Crystal; Symmetry; Case; Functional; Result
orthorhombic La3InS6; #18; at 600 K; r²SCAN; "50% quantile of the κL-weighted phonon frequency distribution 43 cm⁻¹; 90% quantile of the κL-weighted phonon frequency distribution 112 cm⁻¹"
antiperovskite Sr3PbO; Pm-3m; electrons; HSE06 + SOC; "Seebeck coefficient at 900 K and a carrier concentration of 1e+18 cm⁻³ 40 uV/K; Seebeck coefficient at 900 K and a carrier concentration of 1e+19 cm⁻³ 10 uV/K; Seebeck coefficient at 900 K and a carrier concentration of 1e+20 cm⁻³ -122 uV/K"